Calculated properties

GaAgSTe in I2$_{1}$2$_{1}$2$_{1}$, No. 24; GW (G₀W₀@HSE06); calculated band gap E$_{g}$: 1.80 eV